DFT results

Formula; Space group; Method; Result
Fe₂Pu₃N₆ (iron plutonium nitride); I4/mmm, #139; r2SCAN; volume 12 Å³/atom
intermetallic SrCa₂Ag₂; I4/mmm, #139; r2SCAN; "real part of the dielectric constant at a wavelength of 633 nm -10; Im(ε) at 633 nm 6.3"